Simulation summary

gaseous GeMe2Br, name: bromodimethylgermanium; binary-encounter-Bethe (BEB) theory on Hartree-Fock orbitals with an ωB97M-V threshold (remark: this method missed its lab check); total electron ionization (EI) cross-section maximum 13.4 Å²
gaseous AlCl3, name: aluminium trichloride; binary-encounter-Bethe (BEB) theory on G0W0 levels//ωB97X-D3(BJ) (remark: this method missed its lab check); total electron ionization (EI) cross-section maximum 12.3 Å²
gaseous SeOBr, name: bromooxoselenium; binary-encounter-Bethe (BEB) theory on Hartree-Fock orbitals with an ωB97M-V threshold (remark: this method missed its lab check); total electron ionization (EI) cross-section maximum 8.47 Å²
gaseous Ta(NtBu)(NH2)2, name: diamido(tert-butylimido)tantalum; binary-encounter-Bethe (BEB) theory on G0W0 levels//ωB97X-D3(BJ) (remark: not checked against measurements); total electron ionization (EI) cross-section maximum 26.3 Å²; electron energy E$_{max}$ at peak ionization cross section 70 eV
gaseous TeCl(OiPr), name: chloro(isopropoxo)tellurium; binary-encounter-Bethe (BEB) theory on Hartree-Fock orbitals with an ωB97M-V threshold (remark: this method missed its lab check); total electron ionization (EI) cross-section maximum 16.8 Å²
gaseous PbOCl2, name: dichlorooxolead; binary-encounter-Bethe (BEB) theory on Hartree-Fock orbitals with an ωB97M-V threshold (remark: this method missed its lab check; too low, as an outer core shell is left out); total electron ionization (EI) cross-section maximum 10.8 Å²
gaseous InCl2(hfac), name: dichloro(hexafluoroacetylacetonato)indium; binary-encounter-Bethe (BEB) theory on Hartree-Fock orbitals with an ωB97M-V threshold (remark: this method missed its lab check); total electron ionization (EI) cross-section maximum 23.0 Å²
gaseous GeBrI2, name: bromodiiodogermyl radical; binary-encounter-Bethe (BEB) theory on Hartree-Fock orbitals with an ωB97M-V threshold (remark: this method missed its lab check); total electron ionization (EI) cross-section maximum 17.3 Å²
gaseous WF2(NH2), name: amidodifluorotungsten; binary-encounter-Bethe (BEB) theory on G0W0 levels//ωB97X-D3(BJ) (remark: not checked against measurements; a ground state's spin is unsure); total electron ionization (EI) cross-section maximum 10.8 Å²; electron energy E$_{max}$ at peak ionization cross section 82 eV
gaseous PCl2, name: phosphorus dichloride; binary-encounter-Bethe (BEB) theory on G0W0 levels//ωB97X-D3(BJ) (remark: this method missed its lab check); total electron ionization (EI) cross-section maximum 10.4 Å²
gaseous SeH(NEtMe), name: (ethylmethylamido)hydridoselenium; binary-encounter-Bethe (BEB) theory on Hartree-Fock orbitals with an ωB97M-V threshold (remark: this method missed its lab check); total electron ionization (EI) cross-section maximum 14.6 Å²
gaseous PMe2(OSiMe3), name: dimethyl(trimethylsiloxy)phosphine; binary-encounter-Bethe (BEB) theory on G0W0 levels//ωB97X-D3(BJ) (remark: this method missed its lab check); total electron ionization (EI) cross-section maximum 24.8 Å²
gaseous InMe(OtBu), name: (tert-butoxo)(methyl)indium; binary-encounter-Bethe (BEB) theory on Hartree-Fock orbitals with an ωB97M-V threshold (remark: this method missed its lab check); total electron ionization (EI) cross-section maximum 19.2 Å²
gaseous AlH(OMe), name: hydrido(methoxo)aluminium; binary-encounter-Bethe (BEB) theory on Hartree-Fock orbitals with an ωB97M-V threshold (remark: this method missed its lab check); total electron ionization (EI) cross-section maximum 7.89 Å²
gaseous AlH2(NEtMe), name: (ethylmethylamido)dihydridoaluminium; binary-encounter-Bethe (BEB) theory on G0W0 levels//ωB97X-D3(BJ) (remark: this method missed its lab check); total electron ionization (EI) cross-section maximum 15.3 Å²
gaseous AlBr3(OMe2), name: tribromo(dimethyl ether)aluminium; binary-encounter-Bethe (BEB) theory on G0W0 levels//ωB97X-D3(BJ) (remark: this method missed its lab check); total electron ionization (EI) cross-section maximum 23.1 Å²